Calculated properties

LDA predicts that polar orthorhombic (Pca21) ZrO2 with Ba on 3.12% of the cation sites and W on 3.12% of the cation sites (stress-free, one quasi-random Zr30BaWO64 cell, single domain, axis 1 the long one and 3 along the polarization as counted from fluorite) (remark: not checked against measurements) has an elastic constant C44 of 82 GPa, an elastic constant C55 of 85 GPa and an elastic constant C66 of 118 GPa.

r2SCAN with half a core hole predicts that an O atom (neighbours Zn at 1.95 Å (which has 4 O), In at 2.02 Å (5 O), In at 2.04 Å (4 O); 2.39 Å from the defect) at an O vacancy (charge +2; the missing O was bonded to 3 In and 1 Zn; nearest metals In at 2.3 Å, Zn at 2.5 Å, In at 2.7 Å, In at 3.2 Å and In at 3.3 Å) in amorphous In-Zn oxide (In:Zn = 1:2) (1 eV broadening, energy scale calibrated to ZnO's measured peak) (remark: not checked against measurements; a learned potential made the glass) has a peak cross-section of the O K-edge absorption (1st of 2 peaks) of 0.79 Mb and a peak cross-section of the O K-edge absorption (2nd of 2 peaks) of 1.06 Mb.

transition-state theory with Eckart tunneling on ωB97M-V//ωB97X-D3(BJ) predicts that the vapor-phase ligand metathesis of TaHF₄ with SiH₄ giving TaH₂F₃ and SiH₃F (remark: not checked against measurements) has a log10 of the reaction probability per collision (100 °C, high-pressure limit) of -15.6, a log10 of the reaction probability per collision (200 °C, high-pressure limit) of -13.2, a log10 of the reaction probability per collision (300 °C, high-pressure limit) of -11.6 and a log10 of the reaction probability per collision (400 °C, high-pressure limit) of -10.4.

r²SCAN predicts that manganese diffusion along the (11-21)[1-100] symmetric tilt grain boundary in hexagonal close-packed ruthenium (remark: this method missed its lab check) has a segregation energy from its most stable site in bulk Ru (negative if bound) of -0.37 eV.

r2SCAN+rVV10 on rescaled rev-vdW-DF2 geometries predicts that substitutional Cu at a top-layer Al site of the Al-terminated NiAl(100) surface (remark: the same calculation in rev-vdW-DF2 missed its lab check on pure metals) has a segregation energy (from the like site 5.7 Å deep, negative if this site is favored) of -0.91 eV.

RPBE//r2SCAN+rVV10 predicts that the reaction Zr* + 4 F* + 4 CH3OH(g) → Zr vacancy + Zr(OCH3)4(g) + 4 HF(g) at a top Zr atom (originally bonded to 6 F) on amorphous ZrF4 (1.39 nm² cell) (remark: r2SCAN+rVV10 missed its lab check on which materials etch; one site of one small amorphous model) has an overall reaction energy per atom removed of 3.46 eV.

LC-ωPBE-D3(BJ)/SMD//B3LYP-D4 gives the aqueous reaction H3PO4 + Sc(OH)2(NHScF(OH)(H2O))(H2O) → ScF(OH)(OP(O)(OH)2)(H2O) + Sc(OH)2(NH2)(H2O) (non-ionized species at 1 mol·L⁻¹ in pure water, solvent not modeled explicitly) (remark: checked against only a few measurements) a Gibbs energy of reaction at 25 °C of -101.6 kJ/mol.

r2SCAN+rVV10 gives (001)-oriented polar orthorhombic Hf₀.₅Zr₀.₅O₂ (space group Pca2_1) between short-circuited titanium-terminated TiN(111) electrodes (8 cation planes thick, ordered alloy, rock-salt TiN strained to fit the film, single domain, polarization counted from cubic fluorite, with Ga in place of all the outermost cations and 1/2 O removed for each outermost cation at its top interface, polarized toward the top interface) (remark: not checked against measurements; an interface reacted) an out-of-plane electric field in the film (negative if it opposes the polarization) of 3.4 MV/cm.

r2SCAN with semicore states gives an O atom (bonded to 1 In and 2 Ga at 1.84 to 2.20 Å) in a-InGaZnO (In:Ga:Zn = 2:3:1) (defect-free, melt-quenched sample 7) (remark: such values missed their lab check; a learned potential made the glass) a quadrupole coupling C_Q of ¹⁷O of 4.59 MHz.

LAK on r2SCAN geometries gives an In atom (with a share of the trapped electrons; neighbours O at 2.08, 2.16, 2.24 and 2.35 Å; nearest metal Ga at 2.70 Å; 2.13 Å from the defect) at an O vacancy with one H 3.8 Å away (charge -1; as H on metal; the missing O was bonded to 3 Ga; the metals nearest to the vacant site are Ga at 1.4 Å, In at 2.1 Å, Zn at 2.4 Å, Ga at 3.3 Å and Ga at 3.4 Å) in amorphous In-Ga-Zn oxide (In:Ga:Zn = 1:3:2) (remark: such values missed their lab check, which had only other elements; a learned potential made the glass; metals trap two of the electrons, and in HSE06 such forms are almost never as stable as charge +1) a quadrupole coupling C_Q of ¹¹⁵In of -270 MHz and a field-gradient asymmetry η of 0.31.

r2SCAN with HSE06 band edges predicts that interstitial Ag in ZrSiO4 [I41/amd] (remark: a lower state may be missing; less sure for a partly filled d or f shell; the carriers may be the host's own; the host's gap may be too narrow) has a transition level above valence band (+2/+1) of 1.46 eV, a transition level below conduction band (+2/+1) of 4.99 eV, a transition level above valence band (+1/-1) of 5.22 eV and a transition level below conduction band (+1/-1) of 1.23 eV.

r²SCAN gives an In atom (bonded to 6 O; 3.99 Å from the defect) at an O vacancy holding one H (charge +1; as H on metal; the missing O was bonded to 3 In; nearest metals In at 2.1 Å, In at 2.2 Å, In at 2.5 Å, Zn at 3.1 Å and Zn at 3.1 Å) in amorphous indium-zinc oxide (2:1 In:Zn) (remark: not checked against measurements; a learned potential made the glass; without the cell's charged background, about 0.2 eV higher per unit of positive charge; with the core hole its sign may differ) an initial-state In 1s binding-energy shift (relative to its element's mean in the defect-free film) of 0.57 eV and an initial-state In 1s binding-energy shift (relative to the same atom without the defect) of 0.40 eV.

r2SCAN+rVV10 predicts that a single Ta adatom on bare CoSi2(111), ending in a Si-Co-Si trilayer has a distance to the nearest Co atom (at the easiest hop's saddle) of 2.17 Å, a height above the clean surface's outermost atom (at the easiest hop's saddle) of 1.30 Å, a Bader charge (at the easiest hop's saddle) of 0.79 e and a magnitude of its Hirshfeld spin moment (at the easiest hop's saddle) of 0.66 μB.

rev-vdW-DF2 gives an ordered monolayer of the carboxylic acid C11H5F17O2 (R-COOH → RCOO* + ½ H2, R = 1H,1H,2H,2H-perfluorodecyl) on bare Ni(111) (3.21 molecules per nm², 1 per cell) (remark: this kind of calculation missed its lab check; such tilts were far too large) a tilt of the tails from the surface normal of 39 degrees.

rev-vdW-DF2 gives SiMe3Cl adsorbed on Pt(111), with a quarter layer of O in fcc hollows (2×2) (associative (non-dissociative) adsorption at 0.94 nm⁻²) (remark: at best metastable, as a reacted form is lower in r2SCAN+rVV10) a shortest bond from adsorbate Cl to surface Pt of 2.67 Å.

r2SCAN+rVV10 predicts that an isolated Au adatom on strained W(110) (in-plane εxx = εyy = −3%) has a distance to the nearest W atom (at its lowest site) of 2.66 Å, a height above the clean surface's outermost atom (at its lowest site) of 2.15 Å, a Bader charge (at its lowest site) of -0.51 e and a magnitude of its Hirshfeld spin moment (at its lowest site) of 0.00 μB.

r2SCAN+rVV10 gives a shorted capacitor of polar (Pca21) Hf0.5Zr0.5O2 (111) between Pt(111) electrodes (6 cation planes thick, ordered alloy, fcc Pt strained to fit the film, abrupt single-domain model, polarization counted from cubic fluorite, with 1/2 O removed for each outermost cation at its top interface, polarized toward the top interface, planes counted from the interface that the polarization points away from) (remark: not checked against measurements; an electrode reconstructed) an out-of-plane polar cation-anion offset in cation plane 1 of 0.11 Å, an out-of-plane polar cation-anion offset in cation plane 2 of 0.16 Å, an out-of-plane polar cation-anion offset in cation plane 3 of 0.15 Å, an out-of-plane polar cation-anion offset in cation plane 4 of 0.15 Å and an out-of-plane polar cation-anion offset in cation plane 5 of 0.16 Å.

r2SCAN+rVV10//rev-vdW-DF2 predicts that the overall reaction Mo(C₆H₆)₂(g) + 12 O₂(g) → Mo(s) + 12 CO₂(g) + 6 H₂(g) (remark: this method missed its lab check, putting depositions too far uphill) has an electronic reaction energy of -47.72 eV, a reaction free energy with each gas at 1 bar (200 °C) of -51.09 eV, a reaction free energy with each gas at 1 bar (300 °C) of -51.65 eV and a reaction free energy with each gas at 1 bar (400 °C) of -52.24 eV.

r2SCAN+rVV10 gives Zr(NMe2)4 adsorbed on Si(111), with one CH3 on each top Si atom (coverage 0.87 per nm², intact) a net Bader charge on the adsorbate of 0.01 e and a vacuum level shift on adsorption of 0.01 eV.

PBEsol predicts that polar orthorhombic (space group No. 29) Hf₀.₅Zr₀.₅O₂ co-substituted with Al (6.25% of cation sites) and Gd (6.25% of cation sites) plus compensating O-site vacancies (3.12% of O sites) (zero pressure, single Hf₁₄Zr₁₄Al₂Gd₂O₆₂ SQS realization, lowest switching path found with all atoms free to move independently, 32 f.u.) (remark: not checked against measurements) has a switching barrier of 45.2 meV per formula unit.

PBEsol on r2SCAN geometries gives In diffusing by the vacancy mechanism in TaTiN₂ [I4₁/amd] (atomically ordered alloy, impurity substituting for nitrogen and paired with a vacant nitrogen site) (remark: the same calculation in r2SCAN missed its lab check) an activation energy of diffusion at a fixed vacancy concentration of 1.28 eV.

r²SCAN gives an α-In₂Se₃-type monolayer of AlGaS₂Se with S-Al-Se-Ga-S stacking from the bottom (top-tetrahedral reversed form strained to the lattice of the bottom-tetrahedral polar form) (remark: not checked against measurements) an energy relative to the polar form of -347.00 meV per 5-atom cell and an electrostatic potential step (vacuum above minus below) of 1.818 V.

LDA on r2SCAN+rVV10 geometries predicts that (001)-oriented polar orthorhombic Hf₀.₅Zr₀.₅O₂ (space group Pca2_1) between short-circuited oxygen-terminated IrO₂(100) electrodes (8 cation planes thick, ordered alloy, rutile IrO2 strained to fit the film, abrupt single-domain model, polarization counted from cubic fluorite, with 1 O added for each outermost cation at its top interface, polarized toward the top interface) (remark: the same calculation in HSE06 missed its lab check; carriers spilled into the film in r2SCAN+rVV10, so barriers and fields reflect a pinned band edge, not the interface) has an electron barrier (interface that the polarization points away from) of 3.17 eV, an electron barrier (interface that the polarization points toward) of 4.45 eV, a hole barrier (interface that the polarization points away from) of 0.86 eV and a hole barrier (interface that the polarization points toward) of -0.42 eV.

DD-r2SCAN predicts that Ga on Si's site next to a vacancy of Ge in zinc-blende SiGe [F-43m] (an ordered alloy, net spin 1 μB at charge 0 and 2 μB at charge -1) (remark: the same atoms are lower as another defect; the spin is unsure; the carrier changes its orbital on the way; such barriers missed their lab check, and real ones can be far lower) has a classical capture barrier from the configuration-coordinate curves (electron capture at charge 0) of 0.54 eV, a Marcus capture barrier (electron capture at charge 0) of 0.60 eV and a Marcus capture barrier (hole capture at charge -1) of 0.13 eV.

LAK on r2SCAN geometries gives an In atom (bonded to 6 O; 2.41 Å from the defect) at interstitial H (charge +1; as a hydroxyl; nearest metals In at 2.4 Å, In at 2.4 Å, In at 2.8 Å, In at 2.9 Å and In at 2.9 Å) in amorphous indium-gallium oxide (3:1 In:Ga) (remark: such values missed their lab check, which had only other elements; a learned potential made the glass) a quadrupole coupling C_Q of ¹¹⁵In of 205 MHz.

r2SCAN+rVV10 gives a surface Hf atom (bonded to 6 O, and to F of the adsorbate; 1.0 Å below the adsorbate-free surface's top heavy atom; one of 2 alike) beside intact adsorbed MoF6 on clean (001) face of HfO₂ in the monoclinic phase (adsorption density 0.95 nm⁻²) (remark: the surface is metastable, as it has a lower form; partly dissociated, with a bond stretched by over 18%; at best metastable, as a reacted form is lower; a bond of the surface opens) a shortest bond length Hf-O of 1.99 Å, a longest bond length Hf-O of 2.80 Å and a bond length Hf-F (to the adsorbate) of 2.49 Å.

HSE06 on r2SCAN geometries gives an O atom (bonded to 3 In and 1 Ga; 2.81 Å from the defect) at interstitial H (charge -1; as a hydroxyl; nearest metals Ga at 2.4 Å, In at 2.7 Å, In at 2.8 Å, Ga at 2.8 Å and In at 3.0 Å) in amorphous indium-gallium oxide (2:1 In:Ga) (remark: such values missed their lab check; a learned potential made the glass; it may ionize in a larger cell; metals trap two of the electrons, and in HSE06 such forms are almost never as stable as charge +1) a quadrupole coupling C_Q of ¹⁷O of 2.29 MHz.

PBEsol gives an SnS-type monolayer of Sn₂SSe (Sn and S above, Sn and Se below) (paraelectric phase, on the ferroelectric lattice) (remark: not checked against measurements) an energy relative to the polar form of 14.28 meV per 4-atom cell.

transition-state theory with Eckart tunneling on PW6B95-D3(BJ)//ωB97X-D3(BJ) predicts that the gas-phase ligand exchange Pt(CH3)2F4 + Al(CH3)3 → Pt(CH3)3F3 + Al(CH3)2F (remark: not checked against measurements; the pair may be trapped as a complex) has a log10 of the rate constant in cm³ molecule⁻¹ s⁻¹ (100 °C, high-pressure limit) of -20.3, a log10 of the rate constant in cm³ molecule⁻¹ s⁻¹ (200 °C, high-pressure limit) of -19.4, a log10 of the rate constant in cm³ molecule⁻¹ s⁻¹ (300 °C, high-pressure limit) of -18.7 and a log10 of the rate constant in cm³ molecule⁻¹ s⁻¹ (400 °C, high-pressure limit) of -18.2.

r²SCAN predicts that Au on Ga's site in β-Ga2O3 [C2/m] (on the Ga site with 6 O neighbours at a mean 2.00 Å, net spin 1 μB at charge -1 and 0 μB at charge -2) (remark: it has rearranged away from the named sites; one vibration describes it poorly; the host also self-traps holes; such barriers missed their lab check, and real ones can be far lower) has a classical capture barrier from the configuration-coordinate curves (hole capture at charge -2) of 0.90 eV.

r²SCAN predicts that GaP (F-43m) with Cd on 6.25% of the Ga sites (1.5×10²¹ cm⁻³) (periodic array of neutral dopants, at the undoped r2SCAN lattice, no spin-orbit coupling) (remark: not checked against measurements) has a Fermi level below the valence band edge of 0.288 eV and a Fermi level below the conduction band edge of 2.072 eV.

r2SCAN molecular dynamics predicts that the recoil ejection of Cl from the surface of initially bare α-Al2O3(0001), then modified (added HCl: 0.7 per nm²) (6.718 eV Cl recoil perpendicular to and away from the surface, outermost site, 1 Cl–Al surface bond, cell area 1.37 nm², 0 K, one run) has a kinetic energy of the Cl along the normal (at 8.79 fs) of 5.75 eV, a kinetic energy of the Cl along the normal (at 19.29 fs) of 4.35 eV, a kinetic energy of the Cl along the normal (at 29.79 fs) of 3.37 eV, a kinetic energy of the Cl along the normal (at 41.79 fs) of 2.64 eV and a kinetic energy of the Cl along the normal (at 55.29 fs) of 2.14 eV.